Simulation summary

* YPt2Si [Pnma], r²SCAN geometry, cell setting with c < b < a: LAK ballistic conductance per area (across the (001) plane) 0.351 ×10¹⁵ S/m², ballistic conductance per area (across the (100) plane) 0.247 ×10¹⁵ S/m², ballistic conductance per area (across the (010) plane) 0.368 ×10¹⁵ S/m², ballistic conductance per area (across the (110) plane) 0.303 ×10¹⁵ S/m², ballistic conductance per area (across the (101) plane) 0.312 ×10¹⁵ S/m², ballistic conductance per area (across the (011) plane) 0.335 ×10¹⁵ S/m²
* HfO2 in the antipolar orthorhombic phase, space group Pbca (No. 61), epitaxially strained to the (101) plane of the polar phase at -3% biaxial strain, in its own lowest-energy orientation: r2SCAN+rVV10 (remark: not checked against measurements) shortest edge of the pseudocubic cell 4.868 Å, middle edge of the pseudocubic cell 5.030 Å, longest edge of the pseudocubic cell 5.212 Å
* B3-type GaN with La at 33.3% cation-site occupancy, fully relaxed Ga32La16N48 supercell, one special quasi-random structure: r²SCAN (remark: not checked against measurements; sensitive to the k-mesh or electronic state) energy relative to the wurtzite phase 40.6 meV per formula unit
* amorphous ternary oxide containing gallium and zinc in a mole ratio of 1 to 1, O atom (bonded to 2 Ga; to 2 Ga and 1 Zn without the defect; 1.69 Å from the defect) at interstitial H (charge -1; as a hydroxyl; nearest metals Zn at 2.3 Å, Ga at 2.3 Å, Ga at 2.5 Å, Ga at 3.2 Å and Zn at 3.3 Å): r²SCAN (remark: not checked against measurements; a learned potential made the glass; it may ionize in a larger cell; metals trap two of the electrons, and in HSE06 such forms are almost never as stable as charge +1; includes a lasting rearrangement of the glass; without the cell's charged background, about 0.2 eV higher per unit of positive charge; with the core hole its sign may differ) initial-state O 1s binding-energy shift (relative to its element's mean in the defect-free film) -0.73 eV, initial-state O 1s binding-energy shift (relative to the same atom without the defect) -0.78 eV
* two-atom system of uncharged Na and Fe in free space, most stable electronic state found, E = 0 for the dissociated atoms: scalar-relativistic Hartree-Fock (remark: not checked against measurements) interaction energy (1 Å apart) 57.69 eV, interaction energy (1.1 Å apart) 37.74 eV, interaction energy (1.2 Å apart) 25.13 eV, interaction energy (1.3 Å apart) 17.24 eV, interaction energy (1.4 Å apart) 12.24 eV, interaction energy (1.5 Å apart) 9.046 eV
* amorphous SiO2 bearing 4.1 silicon-bound CH3 groups per square nanometer, surface Si atom (bonded to 2 O and C, and to O of the adsorbate; 1.9 Å below the adsorbate-free surface's top heavy atom) beside reacted OH (bonded to the surface, from which CH3 came loose), at a coverage of 0.69/nm²: r2SCAN on r2SCAN+rVV10 geometries (remark: one small patch, and a learned potential made the glass; other products may be lower) Bader charge of Si (ground state) 3.11 e, Bader charge of Si (with the core hole, counting its charge) 3.03 e
* molybdenum (Mo) [Im-3m], freestanding 1.71-nm-diameter nanowire oriented along the [110] direction, 65 atoms per unit cell: r²SCAN (remark: not checked against measurements) excess energy over the bulk crystal (0 K) 0.752 eV/atom, excess energy per nominal surface area (0 K) 3.28 J/m²
* F-terminated rutile SnO2(110) (terminal fluorine 4.7 nm⁻², bridging fluorine 4.7 nm⁻²) with HF then adsorbed at a coverage of 3.1 nm⁻², removal of one surface atom as H2O(g), 1.29 nm^2 surface supercell: RPBE//r2SCAN+rVV10 (remark: not checked against measurements; a rebuilt layer, which a real surface needn't reach; an upper bound; sensitive to the slab's thickness) removal energy (at the easiest site found, with any ligands taken from the surface) 1.49 eV
* InGaZnO4 (amorphous, bare surface), C atom (in C6H15InN; bonded to 3 H and N; one of 2 alike) of reacted (3-dimethylaminopropyl)dimethylindium (split into C6H15InN (on O) and CH3 (on In)), at a coverage of 0.86/nm²: r2SCAN+rVV10 (remark: one small patch, and a learned potential made the glass; other products may be lower) shortest bond length C-H 1.09 Å, longest bond length C-H 1.10 Å, bond length C-N 1.47 Å, height above the adsorbate-free surface's top heavy atom 1.7 Å
* hydrolytic Si–O cleavage facilitated by aqueous ethylenediamine in a SiF3-OSiH3 cluster representing SiO2, 3 extra explicit H2O, [etchant] = 1 M, associative alternative to the lowest pathway found: PBE0-D3(BJ)/SMD//B3LYP-D4 (remark: this method missed its lab check; rough, as a constrained structure stands in for a saddle) Gibbs energy barrier at 25 °C (largest rise from the reactants or any minimum reached first) 45.8 kJ/mol
* gas-phase reaction Hf(MeCp)(OiPr)3 → Hf(MeCp)H(OiPr)2 + Me2CO: PBE0-D3(BJ) magnitude of the transition state's imaginary frequency 90 cm-1, C-H distance in the transition state (breaking bond) 2.161 Å, Hf-O distance in the transition state (breaking bond) 2.434 Å, Hf-H distance in the transition state (forming bond) 1.885 Å
* dissociation step *CH2C(O)CHNC → *CH2C(CH)O + *CN on the (111) facet of Cu: optB88-vdW//rev-vdW-DF2 (remark: the same calculation in rev-vdW-DF2 missed its lab check) activation barrier from the adsorbed reactant 1.21 eV
* clean α-Al2O3(0001), Si atom (in Cl5Si2; bonded to 2 Cl and Si, and to 3 O of the surface) of reacted Si2Cl6 (split into Cl5Si2 (on Al and O) and Cl (on Al)), at a coverage of 0.73/nm²: r2SCAN ΔSCF on r2SCAN+rVV10 geometries (remark: not checked against measurements; other products may be lower) core-level Si 2p3/2 binding-energy shift (relative to Si bonded to 3 Cl and Si in gaseous Si2Cl6) -1.32 eV, initial-state part of the Si 2p3/2 shift (relative to Si bonded to 3 Cl and Si in gaseous Si2Cl6) -0.19 eV, final-state (screening) part of the Si 2p3/2 shift (relative to Si bonded to 3 Cl and Si in gaseous Si2Cl6) -1.13 eV
* a 2-atom Mo cluster on Si(100)-(2×1), with one F on each dimer atom, lowest form found, including any reaction with the surface: rev-vdW-DF2 (remark: the same calculation in r2SCAN+rVV10 missed its lab check; an atom lies within the surface; includes the cost of raising sunken adatoms to the surface; it reacts with the surface, and a lower structure may well be missing) binding energy per atom against isolated adatoms (positive if bound) 0.81 eV
* amorphous ternary oxide containing indium and gallium in a mole ratio of 1 to 1, O atom (neighbours Ga at 1.87 Å (which has 4 O), In at 2.15 Å (6 O), In at 2.19 Å (6 O); 3.26 Å from the defect) at an O vacancy (charge +2; the missing O was bonded to 1 In and 2 Ga; nearest metals Ga at 1.8 Å, In at 2.3 Å, Ga at 2.7 Å, Ga at 2.8 Å and In at 3.2 Å): r²SCAN (remark: not checked against measurements; a learned potential made the glass; includes a lasting rearrangement of the glass; without the cell's charged background, about 0.2 eV higher per unit of positive charge; with the core hole its sign may differ) initial-state O 1s binding-energy shift (relative to its element's mean in the defect-free film) -0.73 eV, initial-state O 1s binding-energy shift (relative to the same atom without the defect) -0.56 eV
* wurtzite GaN with Sr on 25% of the cation sites and Zr on 25% of the cation sites, stress-free, one quasi-random Ga24Sr12Zr12N48 cell: r2SCAN+rVV10 (remark: this method missed its lab check) optical permittivity perpendicular to c 6.28, optical permittivity along c 6.27